reaction Cu(dmap)2* → Cu(dmap)* + dmap* on Al/Cu-terminated η2-CuAl(001) (axes b < c < a), dmap: 1-dimethylamino-2-propoxide / rev-vdW-DF2 (remark: this method puts whole depositions too far uphill) / surface reaction energy ΔE, each adsorbate in its own cell: -0.71 eV
protolytic elimination of CH₃OH from Si(OCH₃)₄ + CH₃SH to form Si(OCH₃)₃(SCH₃) in the gas phase / PBE0-D3(BJ)//ωB97X-D3(BJ) (remark: the same calculation in ωB97M-V missed its lab check on activation energies) / enthalpy of activation at 298 K (singlet pathway, from separated reactants): 114.1 kJ mol⁻¹
dication [Fe(C₇H₅O₂)(H₂O)₅]²⁺ in water, octahedral, sextet, ligand bound by 1 carboxyl O; ligand, in any protonation state: benzoate / B3LYP-D4/C-PCM with no outer waters / d(O–H) of the most positively charged hydrogen: 0.973 Å / zero-point vibrational energy (ZPVE): 600.0 kJ mol⁻¹ / co-ordination number of the iron centre: 6
polar orthorhombic (Pca21) ZrO2, (011) film at +3% biaxial strain, uniform polarization reversal with the polar and spacer layers swapping roles / r²SCAN+rVV10 (remark: not checked against measurements) / switching barrier E_b: 38.9 meV per formula unit / spontaneous polarization P_s (half the switched charge along c): 43.4 μC/cm² / spontaneous polarization in the film thickness direction: 29.8 μC/cm²
bare β-Si3N4(0001), O atom (bonded to C and Si; one of 2 alike) of intact adsorbed Si(OEt)4, coverage 0.67 per nm² / r²SCAN on r²SCAN+rVV10 geometries (remark: the surface is metastable, as it has a lower form; partly dissociated, with a bond stretched by over 18%) / ground-state q_Bader(O): -1.38 e / final-state Bader charge of O, including the core-hole charge: -0.78 e / increase in the adsorbate's Bader electron population with the core hole (an overestimate of the charge transfer): 0.16 / range of initial-state O 1s core-level shifts among like atoms (max − min): 0.15 eV
Y/V co-substituted Pca2₁ Hf₀.₅Zr₀.₅O₂ (Y on 9.38% of cation sites, V on 9.38% of cation sites), fully relaxed Hf₁₃Zr₁₃Y₃V₃O₆₄ supercell, one special quasi-random structure / GGA-PBEsol (remark: the polar phase is strongly distorted) / mean static relative permittivity at constant strain: 35.2 / static k value along the long a-axis at fixed strain: 28.0 / κ along b (static, fixed strain): 34.1 / ε_cc(0) at fixed strain, c being the polar axis: 43.5
H interstitial in amorphous In-Ga-Zn-O (In:Ga:Zn = 1:3:6), simulation cell of 154 atoms, sample ID 2 / DD-PBE0 + transition-state theory with r²SCAN prefactors (remark: a learned potential made the glass; the activation energy is too high, to judge by measurements) / log10 of the pre-exponential factor of the diffusion coefficient in cm²/s, q = +1, from 100 to 400 °C: -0.5
w-aluminum nitride, substitutional O impurity at the N site next to a substitutional Si impurity at the Al site, charge +1, spin 1/2, about Cs symmetry, nucleus: Al with 1 O at 1.82 Å and 3 N at 1.86 to 1.89 Å, 3.35 Å from the atom with the most spin, mean of 2 alike / r²SCAN on HSE06 geometries (remark: this charge is never the stable one; the isotropic part lacks core polarization) / a_iso(²⁷Al): -4.02 MHz / ²⁷Al dipolar hyperfine coupling b (A_∥ = a_iso + 2b): 0.77 MHz
bare RuAl(110), ordered monolayer of the thiol C12H10S (R-SH → RS* + ½ H2, R = biphenyl-4-yl), 3.99 molecules per nm², 2 per cell / optB88-vdW on rev-vdW-DF2 geometries (remark: not checked against measurements; r2SCAN+rVV10's magnetism here may be an artefact; noisy by about 0.05 eV) / bare-substrate work function: 4.91 eV
wurtzite GaN (space group P63mc), Fe on Ga's site next to interstitial Be, in its lowest form at each charge / HSE06 (remark: not checked against measurements) / lowest principal value of the defect elastic dipole, q = +2, Fermi energy at the valence-band maximum (expansion positive): 9.1 eV / middle eigenvalue of the elastic dipole tensor, charge state +2, E_F at the valence band maximum (positive for lattice expansion): 9.7 eV / largest principal elastic dipole component, q = +2, Fermi level referenced to and set at the VBM (positive sign for lattice dilation): 10.7 eV
O vacancy with added NH near the interface of Al2SiO5 on GaN(0001), a-Al₂SiO₅/GaN(0001) Ga-face, interface 1, 0.8 Å into the a-Al₂SiO₅ / HSE06 (remark: one site in one model; this method missed its lab check) / a_iso (14N, atom with the most spin, q = +1): 31.0 MHz
hydroxylated (010) surface of β-Ga₂O₃ with OH densities of 5.8 nm⁻² (terminal) and 5.8 nm⁻² (bridging), Cl atom (in Cl3Ti; bonded to Ti; one of 2 alike) of the adsorbed product of the step O-H* + TiCl4 → O-TiCl3* + HCl, adsorption density 0.73 nm⁻² / r²SCAN+rVV10 (remark: the product may have lower forms) / Cl–Ti bond length: 2.27 Å / Δz above the uppermost heavy atom of the adsorbate-free surface: 2.2 Å
α-quartz SiO₂(0001) with 9.7 geminal SiOH/nm², band of the bend of OH bonded to Si (mixed with the symmetric Si-O stretch of OH bonded to Si; the lower in wavenumber of 2 such; one mode per cell) at the reacting site after the step O-H* + HfCl4 → O-HfCl3* + HCl, simulation cell of 1.4 nm² / GGA-PBEsol (remark: not checked against measurements; the product may have lower forms; less sure, as it couples to atoms that were held; rough, from few k-points) / IR intensity per cell summed over both in-plane directions: 210 km/mol
elementary step SiH₂I₂* → SiHI₂* + H* on the Si termination of C54-TiSi₂(111) at 8.8 nm⁻² Si precoverage, A = 1.36 nm² / RPBE//rev-vdW-DF2 (remark: the reactant is unbound in this method, so this means little) / E_TS − E_IS, with the adsorbed reactant as initial state: 1.00 eV
diffusion of the Cu vacancy along the coincidence interface of Al-terminated θ-CuAl2(001) with two sheets of graphene, graphene strained by 3.5% and -0.4% to fit a 3:20 surface-cell match at 15° rotation / RPBE+D4 (remark: the same calculation in r2SCAN missed its lab check; an idealized interface; its electronic state is unsure; its dispersion energy is unsure) / E_m along [010]: 0.67 eV / E_m along [1̄00]: 0.67 eV / migration barrier along the easiest direction, referenced to bulk: -0.02 eV / migration barrier in the easiest direction minus the bulk's, plus the segregation energy: -0.12 eV
a Si dangling bond (backed by one Ge, one O and one Si) near the interface of HfO2/SiO2 on Si0.75Ge0.25(001) strained to Si, 0.6 Å into the Si0.75Ge0.25 from interface 1, the upper (001) face of Si0.75Ge0.25 against SiO2, total charge 0, reaction: Si-H + H2S → Si-SH + H2 / r²SCAN (remark: one path at one site in one model; an end point may not be fully relaxed; the reactants have a lower arrangement; the products have a lower arrangement; not checked against measurements) / E_FS − E_IS: 1.27 eV